{"formula": "amorphous SiO₂ with 4.1 OH/nm²", "case": "bis(ethylcyclopentadienyl)ruthenium adsorbed on a full inhibitor layer of 2,2,6,6-tetramethyl-3,5-heptanedione (enol) (bound by Hthd + OH* → C11H19O2* + H2O; 1.4 per nm²), less one molecule per cell,, 1.45 nm² supercell", "xc": "optB88-vdW//r2SCAN+rVV10", "remark": "not checked against measurements; one patch of a glass that a learned potential made; the slab has a lower form", "adsorption energy of the intact molecule, negative when bound [eV]": -1.37}
{"formula": "bare (110) face of tungsten", "case": "tetrakis(dimethylamido)hafnium adsorbed on a full inhibitor layer of benzotriazole (bound by benzotriazole → C6H5N3*; 2.0 per nm²), 1.48 nm² supercell", "xc": "optB88-vdW//r2SCAN+rVV10", "remark": "not checked against measurements", "adsorption energy of the intact molecule, negative when bound [eV]": -1.25}
{"formula": "bare (0001) face of ruthenium", "case": "bis(ethylcyclopentadienyl)ruthenium adsorbed on a full inhibitor layer of trichloro(propyl)silane (bound by Si(nPr)Cl3 → SiC3H7Cl* + 2 Cl*; 1.3 per nm²), 1.57 nm² supercell", "xc": "rev-vdW-DF2//r2SCAN+rVV10", "remark": "not checked against measurements", "adsorption energy of the intact molecule, negative when bound [eV]": -1.33}
{"formula": "β-Si₃N₄(0001) with 6.0 × 10¹⁴ cm⁻² OH and 6.0 × 10¹⁴ cm⁻² NH", "case": "Mo(C6H6)2 adsorbed, 1.50 nm² supercell", "xc": "optB88-vdW//r2SCAN+rVV10", "remark": "not checked against measurements; a structure isn't fully relaxed; the slab has a lower form", "adsorption energy of the intact molecule, negative when bound [eV]": -0.80}